r2SCAN+rVV10 run on Be1 I6 Li4 [Cc, No. 9] finished: energy of formation = -1.2 eV per atom
r²SCAN run on Ca1 Si4 Y1 [Immm, No. 71] finished: energy of formation = -0.4 eV per atom
r2SCAN+rVV10 run on C4H9N9O5 [P-1, No. 2] finished: energy of formation = -0.3 eV per atom
r²SCAN run on Ga2 Ho3 Ni6 [Im-3m, No. 229] finished: energy of formation = -0.6 eV per atom